DFT results

Pt4CuZn8 [Pmm2] | r²SCAN | ratio of absorption cross-section to particle volume for a small sphere suspended in water at wavelengths of 400 to 700 nm 18 μm²/μm³ | ratio of absorption cross-section to particle volume for a small sphere suspended in water at wavelengths of 700 to 1350 nm 4.8 μm²/μm³
NiIrGe2 [P2_1/m] | r²SCAN | ratio of absorption cross-section to particle volume for a small sphere suspended in water at wavelengths of 400 to 700 nm 12 μm²/μm³ | ratio of absorption cross-section to particle volume for a small sphere suspended in water at wavelengths of 700 to 1350 nm 4.9 μm²/μm³
BaSn2 [P6_3/mmc] | r²SCAN | ratio of absorption cross-section to particle volume for a small sphere suspended in water at wavelengths of 400 to 700 nm 11 μm²/μm³ | ratio of absorption cross-section to particle volume for a small sphere suspended in water at wavelengths of 700 to 1350 nm 3.2 μm²/μm³
ordered ScSb0.5P0.5 [R-3m] | r²SCAN | ratio of absorption cross-section to particle volume for a small sphere suspended in water at wavelengths of 400 to 700 nm 11 μm²/μm³ | ratio of absorption cross-section to particle volume for a small sphere suspended in water at wavelengths of 700 to 1350 nm 6.6 μm²/μm³
V3Fe2 [P4/mmm] | r²SCAN | ratio of absorption cross-section to particle volume for a small sphere suspended in water at wavelengths of 400 to 700 nm 11 μm²/μm³ | ratio of absorption cross-section to particle volume for a small sphere suspended in water at wavelengths of 700 to 1350 nm 4.9 μm²/μm³
Mn2Fe3 [P4/mmm] | r²SCAN | ratio of absorption cross-section to particle volume for a small sphere suspended in water at wavelengths of 400 to 700 nm 14 μm²/μm³ | ratio of absorption cross-section to particle volume for a small sphere suspended in water at wavelengths of 700 to 1350 nm 3.9 μm²/μm³
MgIn6Sn [P4/mmm] | r²SCAN | ratio of absorption cross-section to particle volume for a small sphere suspended in water at wavelengths of 400 to 700 nm 3.5 μm²/μm³ | ratio of absorption cross-section to particle volume for a small sphere suspended in water at wavelengths of 700 to 1350 nm 0.97 μm²/μm³
Mn5Ga2Si [I4/mmm] | r²SCAN | ratio of absorption cross-section to particle volume for a small sphere suspended in water at wavelengths of 400 to 700 nm 13 μm²/μm³ | ratio of absorption cross-section to particle volume for a small sphere suspended in water at wavelengths of 700 to 1350 nm 5.6 μm²/μm³